Calculations on SrHfO3 (perovskite, 8 f.u. cell, 2 Sn in place of Hf) (one quasi-random cell, stress-free) with HSE06 on r2SCAN+rVV10 geometries (remark: not checked against measurements) yield an energy relative to 0.75 perovskite SrHfO3 + 0.25 perovskite SrSnO3 of -20.2 meV per formula unit.